First-principles data

orthorhombic AuC2N3 (Cmcm, orthorhombic) was studied in LAK, where its theoretical band gap equals 2.81 eV. Within r2SCAN, monoclinic Y4ZnPdAu2Al8 (Cm, monoclinic) is found to have a theoretical band gap of 0.00 eV.